Al₂SiO₅ on (0001)-oriented GaN, N atom (bonded to 1 Si at 1.71 Å and 3 Ga at 2.00 to 2.13 Å; bonded to the added Si; 1.5 Å into the GaN from the interface at the Ga face (0001) of GaN) at a Ga dangling bond (backed by three N) with Si in place of the Ga (charge +2; 1.4 Å into the GaN from the interface at the Ga face (0001) of GaN) in a stack
functional: r²SCAN ΔSCF on HSE06 geometries
remark: atoms' shifts narrowly missed their lab check; one small model of the interface
shift in the nitrogen 1s core-electron binding energy from its mean inside the pristine GaN: 1.89 eV